First-principles data

PBE predicts that a nanosheet of VS2 (uniaxial strain of -0.75% parallel to the shortest primitive vector) has an ionization potential of 5.86 eV.
r2SCAN gives a nanosheet of TiSnS2Se2 (same cell size and shape as HfSnS2Se2) an ionization potential of 6.38 eV.
optB88-vdW gives a nanosheet of GeBi2Te4 (biaxial strain ε∥ = +1.6%) (remark: doubtful) an ionization potential of 5.55 eV.
HSE06 predicts that a sheet of ZrSeTe (remark: doubtful: this k-mesh is coarse for a metal) has an ionization potential of 5.17 eV.
PBEsol predicts that a nanosheet of TiSSe has an ionization potential of 6.15 eV.
r2SCAN predicts that a nanosheet of BiGe2SbS5 (remark: doubtful) has an ionization potential of 5.67 eV.
PBEsol+D3(BJ) predicts that a nanosheet of BiSbTe3 (biaxial strain ε∥ = +0.5%) has an ionization potential of 5.02 eV.
r²SCAN+rVV10 gives a nanosheet of CdSMoO6 an ionization potential of 9.13 eV.
HSE06 predicts that a sheet of SnS2 has an ionization potential of 6.87 eV.
PBEsol gives a sheet of SnI2 an ionization potential of 5.83 eV.
PBE predicts that a nanosheet of GeO2 has an ionization potential of 8.40 eV.
PBEsol+D3(BJ) gives a nanosheet of Sb2Te3 (biaxial strain ε∥ = +6%) an ionization potential of 5.35 eV.